First-principles data

La2MgCoO6 [P21/c]; r²SCAN+U; volume 11.5 Å³ per atom
SrMoO4 [P-4]; DFT-r2SCAN; shear modulus 29 GPa; Young's modulus 77 GPa; vs measured: SrMoO4 (I41/a): shear modulus = 36.37 GPa (298 K, Hill average from single-crystal elastic constants, ultrasonic pulse), Young's modulus = 87 GPa
Cs3PdBr [Cmcm]; optB86b-vdW; density 4.17 g/cm³; energy above competing phases 88 meV/atom
Ca4BiBr5 [Cmmm]; r²SCAN+rVV10; density 3.88 g/cm³; energy above competing phases 50 meV/atom; cohesive energy 3.84 eV/atom
Cs2KFeF6 double perovskite; DFT-HSE06; formation energy -2.89 eV per atom
Ta3As2O10F [C2]; r²SCAN+rVV10; formation energy -2.55 eV per atom
NiMn2O6 [P42/mnm]; r²SCAN+U; formation energy -1.40 eV per atom
SrCaF4 [R-3m]; DFT-HSE06; calculated band gap 9.03 eV
Be3B14 [R3m]; r²SCANh; calculated band gap 0.00 eV
PdSi2 [Fm-3m]; DFT-r2SCAN; density 5.63 g/cm³; cohesive energy 4.62 eV/atom; states at Fermi level 0.28 per eV per atom
Mg2Zr7Pt [P4mm]; DFT-r2SCAN; density 6.61 g/cm³; energy above competing phases 52 meV/atom; states at Fermi level 0.83 per eV per atom
K4Sr3Bi3Se10 [C2/m]; r²SCAN+rVV10; volume 30.4 Å³ per atom